Simulation summary

| formula | space group | system | theory | remark | result |
|---|---|---|---|---|---|
| β-silicon nitride | - | Pt at an interstitial site, charge -2, atom: N with 3 Si at 1.71 to 1.77 Å, 3.0 Å from the defect | r2SCAN | - | QTAIM atomic charge of N in the ground state -2.30 e; change in N Bader charge relative to the perfect crystal 0.01 e |
| BN | F-43m | interstitial H, charge -1, atom: N with 4 B at 1.51 to 1.98 Å, 3.2 Å from the defect | r2SCAN | - | QTAIM atomic charge of N in the ground state -2.15 e; change in N Bader charge relative to the perfect crystal 0.04 e |
| amorphous HfO2 between TaN(001) electrodes | - | N atom (bonded to 5 Ta at 2.13 to 2.34 Å and 1 Hf at 2.63 Å; in the electrode's outer plane) in a stack | r2SCAN | one small model of the interface | topological (Bader) charge of N in the ground state -1.75 e |
| bare TiN(100) surface | - | N atom (bonded to H and 2 C) of intact adsorbed imidazole, coverage 0.86 per nm² | r2SCAN on r2SCAN+rVV10 geometries | - | Q_Bader of N (ground state) -1.33 e |
| Ru(0001)-(2×2) with 0.25 ML of O in hcp sites | - | N atom (bonded to 2 C and Hf; one of 2 alike) of intact adsorbed Hf(NMe2)4, coverage 0.99 per nm² | r2SCAN on r2SCAN+rVV10 geometries | - | Q_Bader of N (ground state) -1.28 e; final-state Bader charge of N, including the core-hole charge -1.19 e; adsorbate's uptake of Bader electrons in response to core ionisation (overstates the charge transfer) 0.54 |
| amorphous ZrO2 between TiN(001) electrodes | - | N atom (bonded to 6 Ti at 2.11 to 2.13 Å; 4.2 Å into the electrode from the electrode's outer plane) in a stack | r2SCAN | one small model of the interface; the stack has a lower, rebuilt form | topological (Bader) charge of N in the ground state -1.83 e |
| (101) surface of α-cristobalite SiO2 with a single-silanol density of 4.9 nm⁻² | - | N atom (in C6H19GaHfN3O2; bonded to 2 C and Hf; one of 3 alike) of the adsorbed product of the step Ga-O-H* + Hf(NMe2)4 → Ga-O-Hf(NMe2)3* + HNMe2 (earlier: GaMe3 binds at O-H and loses Me as CH4, then H2O replaces the grafted group's Me with OH, releasing CH4 (twice)), coverage 0.61 per nm² | r2SCAN on r2SCAN+rVV10 geometries | the product may have lower forms | Q_Bader of N (ground state) -1.31 e; final-state Bader charge of N, including the core-hole charge -1.20 e; adsorbate's uptake of Bader electrons in response to core ionisation (overstates the charge transfer) 0.07; initial-state ΔBE(N 1s) range across like atoms (max − min) 0.21 eV |
| bare AlN(10-10) surface | - | surface N atom (bonded to 3 Al, and to In of the adsorbate; level with the adsorbate-free surface's top heavy atom; one of 2 alike) beside reacted InMe3 (split into CH3In (on N) and 2 × CH3 (on Al)), coverage 1.08 per nm² | r2SCAN on r2SCAN+rVV10 geometries | other products may be lower | Q_Bader of N (ground state) -2.19 e; final-state Bader charge of N, including the core-hole charge -1.68 e |